First-principles data

We ran MS0 on a freestanding sheet of Hf₂Zr₃S₇Se₃ in Cm (1 monolayer) and found that its IP is 6.22 eV.
When CaAgAuGeS₂Se₂ in C2 is calculated with DFT (r2SCAN) (remark: doubtful: the cell and its end members may not have kept one structure), the energy relative to the composition-weighted average of CaAu₂GeS₂Se₂ and CaAg₂GeS₂Se₂ in their C2 forms is 6.220 meV atom⁻¹.
When a (10-11) film of Ti2Ta (about 9 Å thick, with Hf for the outermost Ti) is calculated with SOGGA, the calculated electronic band gap is 0.00 eV.
We ran HISS on Ta₃WC₃ in R3m and found that its D(E) averaged from about 0.2 eV below to about 0.2 eV above EF is 0.392 states/eV per atom.
We ran r2SCAN+rVV10 on a neutral S monovacancy (site 1 of 4) in TiPtS₄ in P3̄m1 (36-atom supercell, referenced to the pure elements) and found that its defect formation enthalpy ΔHf is 2.43 eV.
We ran DFT (PBEsol) on a CsCuF₃(100) slab in P4/mbm (thickness t = 12.9 Å) and found that its D(E) averaged from about 0.2 eV below to about 0.2 eV above EF is 0.201 states/eV per atom, its spin polarization near the Fermi level is 4.39 % and its largest on-site spin moment is 0.147 μ_B.
When Ca₂Cu₄Zn₃Al in P4̄m2 is calculated with HISS, the D(E) averaged from about 0.4 eV below to about 0.4 eV above EF is 0.333 states/eV per atom.
When a CaPd₂Sn(100) slab in Pna2₁ (thickness t = 3.7 Å) is calculated with DFT (LDA), the D(E) averaged from about 0.2 eV below to about 0.2 eV above EF is 0.577 states/eV per atom.
When a (010) film of MnIr5 (about 11 Å thick, with Pt for the outermost Ir) is calculated with DFT (LDA), the D(E) averaged from about 0.2 eV below to about 0.2 eV above EF is 0.983 states/eV per atom, the spin polarization near the Fermi level is 34.90 % and the largest on-site spin moment is 2.588 μ_B.
When a NaCrSe₂(112̄0) slab in R3m (thickness t = 3.7 Å) is calculated with r2SCAN+rVV10, the work function Φ is 4.34 eV.
We ran hybrid DFT (HSE06) on a Sb-for-P substitution (next to 4 In) in In₃Ga₄P₄As₃ in R3m (sublattice concentration 1/12) and found that its calculated largest energy gap near the Fermi level is 0.767 eV and its calculated energy of the lowest unoccupied state relative to the highest occupied state is 0.767 eV.
We ran HSE06+D3(BJ) on Nb₂CSe₂ in P3̄m1 and found that its D(E) averaged from about 0.4 eV below to about 0.4 eV above EF is 0.170 states/eV per atom.
When Sc3GaN4 in P-43m is calculated with hybrid DFT (HSE06), the calculated electronic band gap is 3.29 eV.
We ran DFT (PBEsol) on Ni substituting for Ir in RuIr in I41/amd (1 in 16) (remark: doubtful) and found that its substitution energy is 0.47 eV.
We ran hybrid DFT (HSE06) on Sb substituting for Ge in HfGe2SiO8 in C2/m (1 in 4) and found that its calculated largest energy gap near the Fermi level is 2.724 eV and its calculated energy of the lowest unoccupied state relative to the highest occupied state is 0.000 eV.
When a neutral Li interstitial in Y₃AlO₆ in R3̄ (cell size N_atoms = 40) is calculated with BLYP (remark: doubtful), the net spin magnetisation per cell is 0.001 μ_B and the largest on-site spin moment is 0.000 μ_B.
When TiPdSi in Pnma is calculated with PET-OMAD-S+D3(BJ) (machine-learned potential), the average volume per atom is 13.9 A^3/atom.
When a NbMo₈(110) slab in I4/mmm (thickness t = 6.7 Å) is calculated with DFT (PBEsol), the work function Φ is 4.81 eV.
We ran DFT (PBEsol) on Zr substituting for Ti in Hf5TiN6 in P-6m2 (1 in 4) and found that its D(E) averaged from about 0.4 eV below to about 0.4 eV above EF is 0.247 states/eV per atom.
When a Rb₂HgGeSe₄(100) slab in I4̄ (thickness t = 3.9 Å) is calculated with DFT (LDA), the calculated Eg^dir is 1.388 eV.
We ran DFT (r2SCAN) on ScAl₂ in P6₃/mmc and found that its D(E) averaged from about 0.4 eV below to about 0.4 eV above EF is 0.552 states/eV per atom.
When a freestanding sheet of Sn₃TeSe₈ in R3̄m (1 monolayer) is calculated with PBEsol+D3, the IP is 5.54 eV.
We ran DFT (PBEsol) on In₂AlGa₅B₂P₁₀ in Cm and found that its average volume per atom is 19.4 A^3/atom.
We ran DFT (r2SCAN) on Nb5V3Pd in Imm2 and found that its average bond length from V to its 8 closest atoms is 2.723 Å.
We ran DFT (LDA) on NaIn₃ in Pm3̄m (remark: doubtful) and found that its D(E) averaged from about 0.4 eV below to about 0.4 eV above EF is 0.399 states/eV per atom.
We ran vdW-DF on an Ir-for-Ga substitution in MAX-phase V₂GaC (sublattice concentration 1/8) and found that its D(E) averaged from about 0.4 eV below to about 0.4 eV above EF is 0.580 states/eV per atom.
We ran hybrid DFT (HSE06) on the (010) surface of RbKAu2 in Amm2 (4.7 Å film) and found that its calculated Eg^dir is 0.420 eV.
We ran DFT (r2SCAN) on In substituting for Ta in double perovskite Sr2AlTaO6 in Fm-3m (1 in 4) (remark: doubtful) and found that its net spin magnetisation per cell is 1.991 μ_B.
We ran DFT (r2SCAN) on the (110) surface of UAs in Pm-3m (7.3 Å film) and found that its work function Φ is 3.69 eV.
We ran rVV10 on a sheet of CoC4N2H4Cl2 in Cmmm (3 layers) and found that its total magnetic moment per atom is 0.08 μ_B/atom.
When a Fe₂Pd₃Au(110) slab in P4/mmm (thickness t = 3.9 Å) is calculated with DFT (r2SCAN), the total magnetic moment per atom is 1.30 μ_B/atom.
When a neutral As vacancy (site 2 of 4) in InAl5P2As4 in Pm (24-atom cell, from the pure elements) is calculated with hybrid DFT (HSE06) (remark: doubtful: it includes the strain energy of another functional's geometry), the defect formation enthalpy ΔHf is 3.05 eV.